Simulation summary

r²SCAN+U gives ludwigite-type Ni2AlO2(BO3) a hole eff. mass (b direction) of 1.3 m₀ and a hole effective mass along c of 8.1 m₀.
r2SCAN predicts that V3RuRh2 (space group Cmmm, orthorhombic) has a volume per atom of 13.6 Å³ per atom.
r2SCAN predicts that Sr2BiZnO5 (space group Cmc2_1, orthorhombic) has a CIELAB lightness L* of 45, a CIELAB red-green coordinate a* of 0.00, a CIELAB b* of -4 and a CIELAB chroma C* of 4.
r2SCAN gives Sc5Co2Sb (space group I4/mcm, tetragonal) a Sb 5p electron count per atom (filled states) of 4.1 and a Sb 5p-band center vs. EF (occupied states) of -3.41 eV.
r²SCAN+U predicts that CaLa3Mn4O10 (space group Pc, monoclinic) has an average Bader volume of Ca of 12.3 Å3, an average Bader volume of La of 18.6 Å3, an average Bader volume of Mn of 10.5 Å3 and an average Bader volume of O of 14.1 Å3.
HSE06 predicts that AuSnTe (space group Pca2_1, orthorhombic) has a calculated Eg (with SOC) of 0.00 eV.
r2SCAN predicts that Ti4C3 (space group C2/m, monoclinic) has an unscreened free-electron (Drude) plasma energy of 3.19 eV, a minimum principal-axis bare plasma energy ħω_p,min of 2.79 eV, a ħω of the lowest plasmon of 12.46 eV, a solar absorptance at zero transmittance of 50 %, a visible transmittance T_vis at a film thickness of 10 nm of 29 % and a width of the hyperbolic region of 0.00 eV.
r2SCAN gives CaLaPtCu (space group Amm2, orthorhombic) a shear elastic modulus of 22.9 GPa, a Young's modulus (Y) of 61.0 GPa, a Poisson's ratio of 0.33, a D_calc of 7.49 g/cm3, a modulus of hydrostatic compression of 60.1 GPa and an A^U of 0.12.